{"formula": "Zr4MnCu", "sg": "P4/mcc, no. 124", "case": "(110) face, slab: large", "xc": "RPBE", "adsorption energy of O by RPBE [eV]": -2.235}
{"formula": "IrO2", "sg": "Pa-3, no. 205", "case": "(100) face, slab: large", "xc": "RPBE", "adsorption energy of O by RPBE [eV]": 1.71}